Computed values

## ordered MgBr₀.₅Cl₁.₅ (Cm, #8)
PW91 results
remark: doubtful: it includes the strain energy of another functional's geometry
MgBr₂–MgCl₂ mixing energy (P3̄m1 endmembers as reference): 4.238 meV atom⁻¹